{"compound": "bilayer of α-In2Se3-type In2S3 (fourfold side up) on α-In2Se3-type In2S3 (fourfold side down) sliding from AbBcA BaCcB to AbBcA CbAaC stacking", "system": "at +2% biaxial strain, sites lettered from the bottom, anions in capitals", "method": "optB86b-vdW", "remark": "not checked against measurements; this method probably binds layers somewhat too strongly; a change to the β form may be easier than sliding", "barrier to relative in-plane translation of the layers [meV per unit cell]": 26.21, "interlayer sliding barrier per unit area [meV/Å^2]": 1.930}